First-principles data

Calculations on a neutral Se vacancy in NaZnSeH in R-3m (32-atom cell, from the pure elements) with SOGGA yield an E_f of 3.5 eV.

With HSE06+D3(BJ), we obtain for a sheet of NbSe2IBr in P-1 (2 layers) an ionization potential of 5.7 eV.

Calculations on SrMg2V2O8 in #160 with DFT (r2SCAN) yield a theoretical electronic band gap of 3.1 eV.

With N12, we obtain for Cu5GaAl2 in #139 (remark: doubtful: it includes the strain energy of another functional's geometry) an enthalpy of formation of -0.2 eV per atom.